HgSe (Pnma) was studied in HSE, where its calculated min. direct gap equals 1.99 eV and its calculated band gap including spin-orbit coupling equals 1.61 eV. Experiment gives HgSe (F-43m) a band gap of 0.0 eV (zero-gap material).
LaAlN2 (#122) was studied in HSE, where its calculated min. direct gap equals 3.41 eV and its calculated band gap including spin-orbit coupling equals 3.15 eV.